[r2SCAN] oxygen interstitial defect in amorphous In-Ga-Zn oxide of metal composition In:Ga:Zn = 10:1:1, -1 charge state, O coordinated to three In atoms at 2.22, 2.29 and 2.49 Å (remark: a learned potential made the glass): Bader charge of that O = -0.92 e
[r2SCAN] interstitial O in a-InGaZnO4 cooled at a rate of 270 K ps⁻¹, charge -1, with O bonded to In at 2.14 Å, In at 2.19 Å (remark: a learned potential made the glass; a lower form of another sort isn't counted): Bader charge of that O = -0.79 e
[r2SCAN] O_i in a-In-Zn-O (In:Zn = 1:3), charge -1, with O bonded to Zn at 1.94 Å, In at 2.14 Å, Zn at 2.27 Å, Zn at 2.28 Å (remark: a learned potential made the glass; a lower form of another sort isn't counted): Bader charge of that O = -0.97 e
[r2SCAN] interstitial O in amorphous Ga-Zn oxide (Ga:Zn = 1:5), charge -1, with O bonded to Zn at 1.95 Å, Zn at 1.95 Å, Zn at 2.02 Å (remark: a learned potential made the glass; a lower form of another sort isn't counted; the holes would rather be in the valence band): Bader charge of that O = -0.96 e
[r2SCAN] O_i in a-Ga-Zn-O (Ga:Zn = 1:2), -1 charge state, O coordinated to three Zn atoms at 1.87, 2.01 and 2.05 Å (remark: a learned potential made the glass): Bader charge of that O = -0.88 e
[r2SCAN] interstitial O in amorphous Ga2O3, charge -1, with O bonded to Ga at 1.80 Å, Ga at 1.86 Å, Ga at 2.11 Å (remark: a learned potential made the glass; a lower form of another sort isn't counted): Bader charge of that O = -1.31 e
[r2SCAN] oxygen interstitial defect in amorphous In-Ga-Zn oxide of metal composition In:Ga:Zn = 4:2:3, charge -1, with O bonded to Zn at 1.93 Å, Ga at 2.08 Å, In at 2.30 Å, In at 2.65 Å (remark: a learned potential made the glass): Bader charge of that O = -1.04 e
[r2SCAN] O_i in a-Ga-Zn-O (Ga:Zn = 2:1), -1 charge state, O coordinated to three Zn atoms at 1.94, 1.96 and 2.10 Å (remark: a learned potential made the glass): Bader charge of that O = -0.96 e